First-principles data

H at an O vacancy site in amorphous In Hf oxide with In and Hf in the atomic ratio 5:1
functional: HSE06 hybrid DFT
remark: a learned potential made the glass; not checked against measurements; leaves out levels buried in the valence band; some of its traps are shallow in r2SCAN, and may ionise in a larger cell
site-to-site spread (SD) of the occupied defect Kohn-Sham eigenvalue, charge state -1: 0.41 eV

a-InGaZnO (In:Ga:Zn = 3:1:1), Ga atom (with a share of the trapped electrons; neighbours O at 1.89, 1.91 and 1.93 Å; nearest metal Zn at 2.43 Å; 4.11 Å from the defect) at interstitial H (charge -1; as a hydroxyl; nearest metals In at 2.6 Å, Zn at 2.8 Å, In at 2.8 Å, In at 2.9 Å and In at 3.0 Å)
functional: HSE06 ΔSCF on r²SCAN geometries
remark: not checked against measurements; a learned potential made the glass; it may ionize in a larger cell; metals trap two of the electrons, and in HSE06 such forms are almost never as stable as charge +1; includes a lasting rearrangement of the glass; without the cell's charged background, about 0.2 eV higher per unit of positive charge
XPS chemical shift ΔE$_{b}$ of the Ga 2p level relative to its mean in the defect-free film: -0.76 eV

H-free amorphous silicon oxycarbide with 9 at.% C (Si$_{42}$C$_{10}$O$_{64}$ model), reaction Si-C + HCl → Si-Cl + H-C of one molecule with one Si-C bond, at one 1.88 Å Si–C bond picked for a low product, with the attacked Si bonded to 3 O and 1 C, and the leaving C to 4 Si at 108°, 110° and 128° to the bond
functional: r²SCAN+rVV10
remark: this method missed its lab check on reaction energies; the glass is a bond-switching model
ΔG of reaction at 25 °C, 1 bar per gas: -1.23 eV
ΔG of reaction at 400 °C, 1 bar per gas: -0.63 eV
ΔG of reaction at 900 °C, 1 bar per gas: 0.16 eV

polar orthorhombic (Pca21) ZrO2 with Ge on 6.25% of the cation sites and Ti on 6.25% of the cation sites, stress-free, one quasi-random Zr28Ge2Ti2O64 cell, uniform polarization reversal with the polar and spacer layers swapping roles
functional: HSE06 on r²SCAN+rVV10 geometries
remark: the polar phase is strongly distorted
theoretical energy band gap (at the transition state): 4.85 eV

interstitial H near the interface of amorphous Y2O3 on amorphous SiO2, 5.6 Å into the amorphous Y2O3 from interface 2, bonded to 1 O + 1 Y at charge +1, bonded to 4 Y at charge -2
functional: HSE06 hybrid DFT
remark: one site in one model; its depth differs with its charge
integrated spin density in charge state -2: 1 Bohr magnetons
shortest bond length of the H atom, to Y, charge state -2: 2.107 Å
intrinsic atomic orbital (IAO) partial charge of H in charge state -2: -0.26 e
maximum Hirshfeld spin moment on a single atom (Y), charge state -2: 0.27 Bohr magnetons

interstitial O at the Σ9 (221)[1-10] symmetric tilt grain boundary in diamond-cubic Si, charge state q = 0, one solute per 1.33 nm² of boundary
functional: r2SCAN meta-GGA
remark: not checked against measurements
solute trapping energy at the most stable trap site relative to an interstitial site in bulk Si, negative if trapped: -0.51 eV

interstitial H near the interface of nitrided SiO2 on 4H-SiC(11-20), 0.2 Å into the 4H-SiC from interface 1, bonded to 1 N at charge +1, bonded to 1 Si at charge -1
functional: HISS
remark: one site in one model; the same calculation in HSE06 missed its lab check
E$_{t}$ − E$_{v}$ (+1/-1), 4H-SiC: 3.01 eV

uncovered (0001) face of cobalt, surface Co atom (bonded to 9 Co, and to Si and Br of the adsorbate; 0.2 Å above the adsorbate-free surface's top heavy atom) beside reacted SiBr4 (split into BrSi (on Co) and 3 × Br (on Co)), adsorbate coverage of 1.19 per nm²
functional: PBEsol ΔSCF on r²SCAN+rVV10 geometries
remark: its lab check passed, but had no case like this; other products may be lower; about the mean of a spin-split line
Co 2p3/2 chemical shift referenced to the substrate's own Co 2p3/2 line: -0.25 eV

a-SiOCN containing 11 at.% H (Si$_{40}$O$_{40}$N$_{18}$C$_{10}$H$_{14}$ cell), reaction Si-C + HBr → Si-Br + H-C of one molecule with one Si-C bond, site selected as typical, Si–C distance 1.84 Å, first shell of 1 O and 3 C for the attacked Si, 2 H and 2 Si for the leaving C, Si–C–neighbor angles 105°, 109°, 114°
functional: r²SCAN+rVV10
remark: the glass is a bond-switching model
change in zero-point energy on forming the prereaction complex from the gas-phase molecule and the empty glass: 0.04 eV
change in zero-point energy on reaction (from the free molecule and the empty glass): 0.18 eV

the gas-phase protolysis SiCl2(CH3)(N(CH3)2) + HCl → SiCl3N(CH3)2 + CH4
functional: transition-state theory with Eckart tunneling on PBE0-D3(BJ)//ωB97X-D3(BJ)
remark: the same calculation in ωB97M-V missed its lab check on rates
base-10 logarithm of the limiting high-pressure rate constant k$_{∞}$ in cm³ molecule⁻¹ s⁻¹ at 100 °C: -39.1
base-10 logarithm of the limiting high-pressure rate constant k$_{∞}$ in cm³ molecule⁻¹ s⁻¹ at 200 °C: -33.8
base-10 logarithm of the limiting high-pressure rate constant k$_{∞}$ in cm³ molecule⁻¹ s⁻¹ at 300 °C: -30.3
base-10 logarithm of the limiting high-pressure rate constant k$_{∞}$ in cm³ molecule⁻¹ s⁻¹ at 400 °C: -27.8

amorphous In-Ga-Zn oxide (In:Ga:Zn = 2:3:1), O atom (bonded to 2 In and 2 Ga; 3.00 Å from the defect) at interstitial H (charge -1; as H on metal; nearest metals In at 1.7 Å, In at 3.0 Å, Ga at 3.1 Å, Ga at 3.3 Å and Ga at 3.6 Å)
functional: LAK on r²SCAN geometries
remark: such values missed their lab check; a learned potential made the glass; usually not the lowest form at this charge
C_Q(¹⁷O): -3.05 MHz

decomposition of adsorbed cyclo[C(CHCO)CHCHCHCH] to adsorbed cyclo[C(CH)CHCHCHCH] and adsorbed CO on Rh(100)
functional: RPBE//rev-vdW-DF2
activation energy from the adsorbed reactant: 0.36 eV

PtSSe/SnS$_{2}$ van der Waals bilayer in AbC AbC stacking, upper PtSSe layer with Se facing SnS$_{2}$, S facing vacuum and Pt in between, sites labeled bottom to top, uppercase for anions and lowercase for cations, strained to the same lattice parameter
functional: optB86b-vdW
remark: not checked against measurements
ΔV (top vacuum − bottom vacuum): -739.4 mV
rigid-layer shear mode frequency: 19.5 cm-1
rigid-layer breathing mode frequency: 27.1 cm-1

V_O with added N near the a-HfO$_{2}$/a-SiO$_{2}$ interface, a-HfO$_{2}$ side of interface 1, d = 2.7 Å
functional: HSE06 hybrid DFT
remark: one site in one model; includes a wider rearrangement of the stack; a lower structure may be missing; not checked against measurements
energy of reaction for passivation, atoms referenced to N$_{2}$ molecules, Fermi energy at midgap of a-HfO$_{2}$ (negative = exothermic): 1.08 eV
ΔE of the reaction defect + NH$_{3}$ → passivated defect + 3/2 H$_{2}$ at E$_{F}$ = midgap of amorphous HfO$_{2}$ (ΔE < 0 exothermic): 2.20 eV

Si$_{3}$N$_{4}$(0001) (β phase, NH$_{2}$: 6.0 nm⁻², NH: 6.0 nm⁻²), N atom (in Cl3H5HfN3Ti; bonded to 2 H, Ti and Hf) of the adsorbed product of the step Hf-N-H* + TiCl4 → Hf-N-TiCl3* + HCl (earlier: HfCl4 binds at N-H and loses Cl as HCl, then NH3 replaces the grafted group's Cl with NH2, releasing HCl (three times)), adsorbate coverage of 0.67 per nm²
functional: r²SCAN ΔSCF on r²SCAN+rVV10 geometries
remark: not checked against measurements; the product may have lower forms
N 1s BE shift from N with 3 bonded H neighbors in NH$_{3}$ vapor: -3.98 eV
N 1s XPS shift due to initial-state effects, relative to N with 3 bonded H neighbors in NH$_{3}$ vapor: -1.09 eV
final-state term of ΔBE(N 1s) vs. gas-phase NH$_{3}$ (reference N bonded to 3 H): -2.89 eV

α-cristobalite SiO$_{2}$(101) surface with a single-silanol density of 4.9 nm⁻², reaction O-InCl2* + Sb(SiMe3)3 → O-InCl(Sb(SiMe3)2)* + SiMe3Cl (ligand swap with a co-reactant; following O-H* + InCl3 → O-InCl2* + HCl; the grafted In is bonded to one O and one OH of the surface), surface supercell of 1.63 nm²
functional: r²SCAN+rVV10
remark: not checked against measurements
adsorption energy before reaction (negative if bound): -1.59 eV
ΔE$_{rxn}$ from the separated reactants to the separated products: -1.30 eV
reaction energy ΔE, separated reactants → adsorbed products (before desorption): -1.89 eV
desorption energy of the gas-phase product: 0.59 eV

hexagonal Ti$_{2}$AlN (space group P6$_{3}$/mmc), boron interstitial migration, highest saddle point along the three-dimensional migration path, B with 2 N in its first coordination shell
functional: r2SCAN meta-GGA
lower local-mode energy ħω_⊥ of boron transverse to the path (frozen host): 105 meV
vibrational quantum of B for the higher of two modes orthogonal to the reaction coordinate (rigid host): 134 meV

[VO(C$_{3}$H$_{3}$O$_{4}$)(C$_{3}$H$_{4}$O$_{4}$)(OH)]⁺(aq), distorted octahedral, singlet, ligand bound by 4 carboxyl O, protonated at carboxyl O ×3; ligand, in any protonation state: malonate
functional: ωB97M-V/SMD//B3LYP-D4 with no outer waters
HOMO level: -11.047 eV
E(LUMO) (may correspond to a diffuse state): -1.604 eV
solvation free energy (continuum model): -354.4 kJ/mol
total dipole moment (COM origin): 16.96 D

MoCl$_{4}$/MoSi$_{2}$(110) (tetragonal phase, Mo/Si-terminated)
functional: detailed balance with unit sticking on rev-vdW-DF2
remark: this method missed its lab check on binding energies
base-10 logarithm of the desorption rate constant in s⁻¹ at 200 °C: -34.6
base-10 logarithm of the desorption rate constant in s⁻¹ at 300 °C: -25.4
base-10 logarithm of the desorption rate constant in s⁻¹ at 400 °C: -18.9

Ba,W-codoped polar orthorhombic Hf$_{0.5}$Zr$_{0.5}$O$_{2}$ (Pca2₁) with 6.25% Ba and 6.25% W on the cation sites, no applied stress, Hf$_{14}$Zr$_{14}$Ba$_{2}$W$_{2}$O$_{64}$ quasirandom supercell (one configuration), homogeneous reversal via polar-spacer layer interchange
functional: DFT (PBEsol)
remark: the same calculation in r2SCAN+rVV10 missed its lab check; real films switch at far lower fields
ideal coercive field from the steepest point of the switching energy profile, forward: 5.1 MV/cm
intrinsic coercive field from max. dE/dP along the path, backward switching: 8.6 MV/cm

wurtzite GaN (space group P6$_{3}$mc), substitutional beryllium impurity at the gallium site paired with a substitutional beryllium impurity at the gallium site, charge -1, spin 1/2, about Cs symmetry, nucleus: Ga with 4 N at 1.93 to 1.96 Å, 1.94 Å from the atom with the most spin, mean of 2 alike
functional: HSE06 hybrid DFT
⁶⁹Ga quadrupolar coupling constant C$_{Q}$: 11.0 MHz
asymmetry of the EFG tensor: 0.75
integrated spin magnetization in the atom's Voronoi volume: -0.004 electrons
integrated s spin density inside the atomic PAW sphere: -0.006 electrons
local p-channel spin population (PAW-sphere projection): -0.011 electrons
d-projected spin magnetization within the atom's PAW sphere: 0.009 electrons

4H-SiC, substitutional magnesium impurity at the silicon site paired with fluorine in an interstitial position, at the k site of Si, total magnetic moment 2 μ_B for q = +1 and 1 μ_B for q = 0
functional: DD-r²SCAN
remark: the spin is unsure; such values missed their lab check
relaxation energy in charge state +1, from the equilibrium geometry of charge state 0: 0.37 eV
Huang–Rhys factor for lattice relaxation after the charge-state change 0 → +1, evaluated in charge state +1: 11
effective phonon energy at charge +1, +1/0 configuration coordinate: 28 meV
relaxation energy in charge state 0, from the equilibrium geometry of charge state +1: 0.47 eV
Huang–Rhys factor for lattice relaxation after the charge-state change +1 → 0, evaluated in charge state 0: 13
effective phonon energy at charge 0, +1/0 configuration coordinate: 31 meV

gas-phase dissociative electron attachment e⁻ + Se(NEtMe)2 → Se(NEtMe) + NEtMe⁻
functional: B2GP-PLYP-D3(BJ)//ωB97X-D3(BJ)
remark: not checked against measurements
0 K thermochemical limit for the reaction: 1.17 eV

tetragonal Ti$_{2}$N (space group P4$_{2}$/mnm), iodine interstitial migration
functional: r²SCAN+rVV10 on rescaled r²SCAN geometries
remark: not checked against measurements; the lowest interstitial has a host atom off its site, which may take a high barrier to reach; in the undisturbed crystal it would dissolve less, bind to vacancies more strongly and perhaps move faster; the small cell strains the interstitial, raising its energy; the small cell strains the saddle, raising its energy; reaching this path from the most stable site may cost more
classical migration barrier in the [001] direction (no zero-point correction): 0.53 eV
activation energy for migration parallel to [001] including r2SCAN zero-point energy: 0.53 eV

reaction Ni(Me-amd)2* → Ni(CH3NC(CH3)NCH2)(Me-amd)* + H* on Ni/Si-terminated NiSi(111) precovered with 2.6 Si per nm², 1.54 nm² cell, Me-amd: N,N'-dimethylacetamidinate
functional: RPBE//rev-vdW-DF2
remark: the saddle has no imaginary mode on a rigid slab; DFT didn't follow the whole path; it binds differently on the clean surface
transition-state energy relative to that on the clean surface, both referenced to the gas phase: 1.88 eV

Y adatom on free-standing O-doped 1H-MoSe$_{2}$ monolayer (one upper-face Se replaced by O), adsorption from the upper side, 81 sheet atoms per supercell
functional: r²SCAN+rVV10
top filled electronic level, measured from the vacuum level on the side where the atom sits: -3.98 eV
LUMO level, with the atom-side vacuum level as zero: -3.63 eV

CdI$_{2}$-type bilayer PbCl$_{2}$, parallel layers, stacking AbC BcA, bottom-up stacking notation, uppercase anions
functional: rev-vdW-DF2
remark: not checked against measurements
E$_{VBM}$ − E$_{vac}$ (top side): -7.478 eV
E$_{CBM}$ w.r.t. the vacuum above the top surface: -4.476 eV

pre-reaction complex of Cu(acac)2 with CH$_{3}$CH(CH$_{3}$)OH in the gas-phase protolysis giving Cu(CH$_{3}$CH(CH$_{3}$)O)(acac) and Hacac, doublet; Hacac: acetylacetone (enol), acac: acetylacetonate
functional: PW6B95-D3(BJ)//ωB97X-D3(BJ)
remark: not checked against measurements
H(298 K) − ΣH(free reactants, 298 K): -35.5 kJ/mol

zinc-blende InP (space group F$\bar{4}$3m), substitutional oxygen impurity at the phosphorus site paired with antisite phosphorus on the indium sublattice, charge +1, C3v symmetry, local vibrational mode: the 7th highest of 7 found about its light atoms, 2-fold degenerate, in a phonon gap
functional: r2SCAN meta-GGA
remark: further local modes may be missing
fractional contribution of the defect's phosphorus atom to the kinetic energy of the mode: 0.25
maximum single-atom fractional contribution to the kinetic energy of the mode among the 3 phosphorus atoms 2.27 Å from the defect's phosphorus atom: 0.09
2nd largest fractional contribution to the kinetic energy of the mode among the 3 phosphorus atoms 2.27 Å from the defect's phosphorus atom: 0.09
fraction of the mode's kinetic energy on one P atom 2.27 Å from the defect P (3rd largest among 3 such atoms): 0.08
mode kinetic energy fraction on the top contributor of 3 nearby In atoms: 0.04
fraction of the mode's kinetic energy on a nearby In atom (2nd largest contribution among 3 such atoms): 0.04

reaction Ni(EtCp)2(g) + 5 chd(g) → Ni(s) + 2 EtCpH(g) + 5 C6H6(g) + 4 H2(g), EtCpH: 1-ethylcyclopentadiene, chd: 1,3-cyclohexadiene
functional: rev-vdW-DF2
remark: this method missed its lab check, putting depositions too far uphill
E$_{elec}$(products) − E$_{elec}$(reactants): -1.85 eV
reaction Gibbs energy at 200 °C with all gaseous species at partial pressures of 1 bar: -5.51 eV
reaction Gibbs energy at 300 °C with all gaseous species at partial pressures of 1 bar: -6.10 eV
reaction Gibbs energy at 400 °C with all gaseous species at partial pressures of 1 bar: -6.70 eV

polar orthorhombic Hf$_{0.5}$Zr$_{0.5}$O$_{2}$(111) thin film (space group Pca2_1) with iridium (111) top and bottom electrodes shorted together, 6 cation planes thick, ordered alloy, fcc Ir strained to fit the film, abrupt single-domain model, polarization counted from cubic fluorite, polarized from bottom to top, with one O vacancy just above cation plane 4 from the bottom (by its place in the cubic fluorite), on a site that is fourfold in the bulk, one per 45 Å², neutral cell
functional: PBEsol with a finer k-mesh on r²SCAN+rVV10 geometries
remark: not checked against measurements
uncorrected E$_{form}$ per vacancy with μ set by O$_{2}$ at 0 K: 5.88 eV

amorphous In-Ga oxide (In:Ga = 2:1), Ga atom (neighbours O at 1.90, 1.90, 1.90 and 1.95 Å; H at 1.72 Å; nearest metal Ga at 2.98 Å; 1.72 Å from the defect) at interstitial H (charge -1; as H on metal; nearest metals Ga at 1.7 Å, In at 1.9 Å, In at 2.9 Å, In at 3.2 Å and Ga at 3.6 Å)
functional: r2SCAN meta-GGA
remark: such values missed their lab check; a learned potential made the glass; usually not the lowest form at this charge
NQCC C_Q for Ga-71: 10.9 MHz
asymmetry η$_{Q}$ of the quadrupole coupling tensor: 0.82